[r2SCAN on r2SCAN+rVV10 geometries] amorphous SiCN:H dielectric whose H atomic fraction is 39% (represented by Si36N22C28H54), reaction Si-C + HCl → Si-Cl + H-C of one molecule with one Si-C bond, one bond chosen as representative, 1.87 Å long, coordination 1 N + 3 C at the attacked Si and 2 H + 2 Si at the leaving C, angles to the bond at that C 105°, 113°, 117° (remark: the same calculation in r2SCAN+rVV10 missed its lab check on reaction energies; the glass is a bond-switching model): reaction energy (from the free gas and the empty glass, negative if favourable) = 0.20 eV
[rev-vdW-DF2] reaction NbCp2* → Nb(Cp)* + (Cp)* on Si-terminated NbSi2(10-12) (remark: this method puts whole depositions too far uphill): reaction energy (each species adsorbed separately) = -1.14 eV
[RPBE//rev-vdW-DF2] surface decomposition of C2H4* to CH2CH* + H* on the Al termination of θ-CuAl2(001) (remark: not checked against measurements): reaction energy (each species adsorbed separately) = 0.15 eV
[rev-vdW-DF2] the reaction BC* → B* + C* on Si-terminated CoSi2(111) (remark: not checked against measurements; the surface itself rearranges): reaction energy (each species adsorbed separately) = 1.18 eV
[r2SCAN+rVV10] Cu(111) surface, no adsorbates or surface termination groups, reaction MoCl3* → MoCl2* + Cl* (further dissociation; following MoCl5 → MoCl4* + Cl* and then MoCl4* → MoCl3* + Cl*; the grafted Mo is bonded to four Cu of the surface), 0.88 nm² simulation cell (remark: not checked against measurements): reaction energy = 0.14 eV, reaction energy (to the product, at the best site found) = 0.03 eV
[r2SCAN+rVV10] Nb(110) whose terrace holds 0.8 Br atoms per nm², etch step *NbBr + *Br → NbBr2(g) (the Nb is an adatom, and takes Br from the terrace), in-plane supercell area: 1.23 nm2 (remark: not checked against measurements; the open-shell product is less sure): reaction energy (to the separated products) = 5.85 eV, desorption energy of the gaseous product = 5.81 eV
[optB88-vdW//rev-vdW-DF2] SiH2N(C(CH3)(NCH3))(CH3)* → Me-amd* + SiH2* on the Ru(0001) surface, Me-amd: N,N'-dimethylacetamidinate (remark: not checked against measurements): reaction energy (each species adsorbed separately) = -0.16 eV
[rev-vdW-DF2] bond scission of adsorbed CH3O that gives CH3* and O* on molybdenum (111) (remark: not checked against measurements): reaction energy (each species adsorbed separately) = -1.02 eV
[rev-vdW-DF2] bond scission of adsorbed CH3CH(CH3)OH that gives CH3C(CH3)OH* and H* on rhodium (111) (remark: not checked against measurements): reaction energy (each species adsorbed separately) = -0.11 eV
[RPBE//r2SCAN+rVV10] Si(100)-(2×1), with one H on each dimer atom, etch step (*Si)2SiCl2 → the surface without it + SiCl2(g) (SiCl2 leaving; once the site has reacted with 1 HCl), 1.18 nm² cell (remark: r2SCAN+rVV10 missed its lab check on desorption): reaction energy (to the separated products) = 1.98 eV, desorption energy of the gaseous product = -0.14 eV
[RPBE//rev-vdW-DF2] formation of NH2NH* and H* from N2H4* on the Mo/N-terminated β-Mo2N(001) slab (remark: not checked against measurements): reaction energy (each species adsorbed separately) = -0.48 eV
[optB88-vdW//r2SCAN+rVV10] a-HfO2 with an OH site density of 6.7 sites/nm², reaction O-[C6H11]* + MoCl5 → O-MoCl4* + [C6H11]Cl at a full inhibitor layer of 3-hexyne (bound by hexyne + H* → C6H11*; 2.5 per nm²), 1.19 nm² periodic slab model (remark: not checked against measurements; one patch of a glass that a learned potential made): reaction energy (from the separated reactants to the adsorbed products) = -1.36 eV
[PBE0-D3(BJ) on r2SCAN+rVV10 geometries] amorphous SiO2 of ordinary density, built by bond switching, reaction Si-O + NH3 → Si-NH2 + H-O of one molecule with one Si-O bond, at one 1.64 Å bond picked for a low product, with the attacked Si bonded to 4 O, and the leaving O to 2 Si at an angle of 143° to the bond (remark: the same calculation in r2SCAN+rVV10 missed its lab check on reaction energies; the glass is a bond-switching model): reaction energy (from the free gas and the empty glass, negative if favourable) = -0.46 eV
[RPBE//rev-vdW-DF2] the reaction AlCl* → Al* + Cl* on Al/Ni-terminated NiAl(110) (remark: this method puts whole depositions too far uphill): reaction energy (each species adsorbed separately) = 1.43 eV
[rev-vdW-DF2] the reaction CH2CH* → CH2C* + H* on Si-terminated NiSi2(111) (remark: not checked against measurements): reaction energy (each species adsorbed separately) = 0.57 eV
[optB88-vdW//rev-vdW-DF2] *WCl6 + *Zn → *WCl5 + *ZnCl on W(110) (remark: this method puts whole depositions too far uphill): reaction energy (each species adsorbed separately) = -3.27 eV
[optB88-vdW//rev-vdW-DF2] C2H5(a) → CH3(a) + CH2(a) at the Al-terminated Al3Ti(110) surface (remark: not checked against measurements): reaction energy (each species adsorbed separately) = 0.11 eV
[RPBE//rev-vdW-DF2] IrO(hfac)(a) → IrO(a) + hfac(a) on the iridium (111) surface, hfac: hexafluoroacetylacetonate (remark: this method puts whole depositions too far uphill): reaction energy (each species adsorbed separately) = -0.91 eV
[optB88-vdW//r2SCAN+rVV10] Cu2O(100) with 5.6×10¹⁴ cm⁻² bridging OH (copper native oxide model), reaction O-[C6H11]* + Hf(NMe2)4 → O-Hf(NMe2)3* + [C6H11]NMe2 (Hf(NMe2)4 = tetrakis(dimethylamido)hafnium) at a full inhibitor layer of 3-hexyne (bound by hexyne + H* → C6H11*; 2.8 per nm²), less one molecule per cell,, 1.43 nm² periodic slab model (remark: not checked against measurements; other bonds change too; the separated products may be too high): reaction energy (from the separated reactants to the separated products) = 0.61 eV
[RPBE//rev-vdW-DF2] surface reaction Ta(CH3OH)(NH)* → Ta(NH)* + CH3OH* on the N termination of ε-phase TaN(10-11) (remark: this method puts whole depositions too far uphill): reaction energy (each species adsorbed separately) = -0.11 eV
[RPBE//rev-vdW-DF2] reaction cyclo[CH2CH2CH2CHCH2CH2CHCH]* → cod* + H* on Al/Ir-terminated IrAl(110), cod: 1,5-cyclooctadiene (remark: not checked against measurements): reaction energy (each species adsorbed separately) = -0.47 eV
[rev-vdW-DF2//r2SCAN+rVV10] hydroxylated wurtzite ZnO(0001), with 5.6 bridging OH per nm², reaction O-H* + ZrCl4 → O-ZrCl3* + HCl (first ligand exchange), 1.08 nm² cell (remark: not checked against measurements; the polar slab has an unscreened field): reaction energy (from the separated reactants to the separated products) = -1.81 eV, reaction energy (from the separated reactants to the separated products, at the best site found) = -2.10 eV
[optB88-vdW//r2SCAN+rVV10] amorphous Si3N4 film surface with NH2 and NH site densities of 4.3 and 4.3 nm⁻², respectively, reaction N-H* + Hf(OtBu)4 → N-Hf(OtBu)3* + tBuOH (Hf(OtBu)4 = tetrakis(tert-butoxo)hafnium), 2.33 nm² periodic slab model (remark: not checked against measurements; its edge-sharing tetrahedra may be unusually reactive; one patch of a glass that a learned potential made; the slab has a lower form): reaction energy (from the separated reactants to the adsorbed products) = -1.46 eV, reaction energy (from the separated reactants to the separated products) = -0.69 eV, desorption energy of the gaseous product = 0.77 eV
[ωB97M-V//r2SCAN+rVV10] a-TiO2 with an OH site density of 4.1 sites/nm², reaction [C2H5O]* + HfCl4 → Cl* + [C2H5O]HfCl3 at a full inhibitor layer of ethanol (bound by EtOH + OH* → C2H5O* + H2O; 4.1 per nm²), less one molecule per cell,, 1.46 nm² periodic slab model (remark: not checked against measurements; one patch of a glass that a learned potential made): reaction energy (from the separated reactants to the separated products) = -0.09 eV
[optB88-vdW//rev-vdW-DF2] dissociation of SiIN(C(CH3)(NCH3))(CH3)* into SiN(C(CH3)(NCH3))(CH3)* and I* on Ni/Si-terminated NiSi(111) (remark: not checked against measurements): reaction energy (each species adsorbed separately) = -0.86 eV
[rev-vdW-DF2 on r2SCAN+rVV10 geometries] vitreous Al2O3, reaction Al-O + CH3OH → Al-OCH3 + H-O of one molecule with one Al-O bond, minimum from a search over such bonds (remark: the same calculation in r2SCAN+rVV10 missed its lab check on reaction energies; a learned potential made the glass; the search is unsure in glasses with a metal; the attacked bond doesn't fully break): reaction energy (from the free gas and the empty glass, negative if favourable) = 0.42 eV
[optB88-vdW//rev-vdW-DF2] the reaction SiBr3I* → SiBr2I* + Br* on Si-terminated C54-TiSi2(111) (remark: not checked against measurements): reaction energy (each species adsorbed separately) = -1.07 eV
[optB88-vdW//r2SCAN+rVV10] bare TiN(100), reaction Mo(NtBu)2(NMe2)2 → Mo(NtBu)2(NMe2)* + NMe2* (Mo(NtBu)2(NMe2)2 = bis(tert-butylimido)bis(dimethylamido)molybdenum), 1.78 nm² cell (remark: not checked against measurements): reaction energy (from the separated reactants to the adsorbed products) = -3.75 eV
[RPBE//rev-vdW-DF2] the reaction CH3N(CH2)CH2CN(CH)CH3* → CH3N(CH)CH2CN(CH)CH3* + H* on Al/Co-terminated CoAl(110) (remark: not checked against measurements): reaction energy (each species adsorbed separately) = 0.02 eV
[r2SCAN+rVV10//rev-vdW-DF2] dissociation of adsorbed cyclo[CH2CH2CH2CH2CH] into cyclo[CH2CH2CH2CHCH]* and H* on Co(0001) (remark: not checked against measurements): reaction energy (each species adsorbed separately) = -0.38 eV
[r2SCAN+rVV10//rev-vdW-DF2] cyclo[C(CHC)CCHCHCH]* -> cyclo[C(CHC)CCCHCH]* + H* on Al-terminated RuAl(100) (remark: not checked against measurements): reaction energy (each species adsorbed separately) = 0.39 eV
[optB88-vdW//rev-vdW-DF2] decomposition CH2OH* → HCHO* + H* over Ni-terminated δ-Ni2Si(100), indexed with b < a < c (remark: not checked against measurements): reaction energy (each species adsorbed separately) = -0.09 eV